Calculated properties

We ran HSE06 on r2SCAN+rVV10 geometries on polar orthorhombic (Pca21) ZrO₂ with Al on 6.25% of the cation sites and compensating vacancies on 1.56% of the O sites ((001) film, +1% biaxial strain, one Zr₃₀Al₂O₆₃ SQS, lowest-barrier unconstrained switching path found, 32 f.u.) and found that its calculated band gap (at the transition state) is 5.11 eV.